Simulation summary

Within rVV10, Zn4Se3Te (Pmm2) (+1.8% shear strain between [100] and [001]) is found to have an E_strain of 0.353 meV per atom and a shear stress τ of 0.251 GPa.
Within DFT (r2SCAN), In5As2Sb3 (R3m) (+1.5% biaxial strain in the (11-20) plane, other dimensions held) is found to have an E_strain of 4.938 meV per atom and a direction-averaged in-plane stress σip (positive for tension) of 1.589 GPa.
Within DFT (r2SCAN), CsKBrI (R3m) (+2% uniaxial strain along [0001], other dimensions held) is found to have an E_strain of 1.016 meV per atom and an axial stress under uniaxial loading (tensile positive) of 0.348 GPa.
Within DFT (LDA), Na2LiInBr2Cl4 (P1) (-0.8% uniaxial strain along [100]) is found to have an E_strain of 0.160 meV per atom and an axial stress under uniaxial loading (tensile positive) of -0.266 GPa.
Within DFT (PBEsol), Sr2ScO3Cl (P4/nmm) (+3% uniaxial strain along [110]) is found to have an E_strain of 7.094 meV per atom and an axial stress under uniaxial loading (tensile positive) of 4.577 GPa.
PbCdSe2 (R-3m) (+1% uniaxial strain along [0001]) was studied in DFT (PBEsol), where its E_strain equals 0.378 meV per atom and its axial stress under uniaxial loading (tensile positive) equals 0.532 GPa.
Within CHGNet 0.3.0 (machine-learned potential), AlBAs2 (R3m) (-2% uniaxial strain along [1-100]) (remark: doubtful: it relaxed to a cell whose proportions differ from the given one's by over 8%) is found to have an E_strain of 1.662 meV per atom and an axial stress under uniaxial loading (tensile positive) of -1.194 GPa.
Within DFT (r2SCAN), MgZn3O4 (I-42m) (+1% uniaxial strain along [100], other dimensions held) is found to have an E_strain of 0.586 meV per atom and an axial stress under uniaxial loading (tensile positive) of 1.715 GPa.